Q: What does DFT (PBEsol) give for neutral Vac_Sb (site 2 of 4) in a sheet of Sb4SSeTe4 (20-atom cell) (remark: doubtful)?
A: The WF is 5.1 eV.